Simulation summary

| compound | space group | case | method | remark | isotropic ¹¹⁹Sn hyperfine coupling constant A<sub>iso</sub> [MHz] | ¹¹⁹Sn dipolar hyperfine coupling T (A∥ = a<sub>iso</sub> + 2T) [MHz] |
|---|---|---|---|---|---|---|
| monoclinic zirconium dioxide | - | substitutional tin impurity at the zirconium site, charge -1, spin 1/2, about C1 symmetry, nucleus: Sn with 6 O at 2.07 to 2.37 Å, part of the defect and with the most spin | r2SCAN on HSE06 geometries | this charge is never the stable one; the isotropic part lacks core polarization | -25424 | -61.0 |
| rutile SnO2 | P42/mnm | Co on Sn's site, charge +1, spin 1, about C2v symmetry, nucleus: Sn with 6 O at 2.05 to 2.11 Å, 3.7 Å from the atom with the most spin, mean of 4 alike | DFT-HSE06 | the ground state is unsure; the isotropic part lacks core polarization | -9.84 | -0.23 |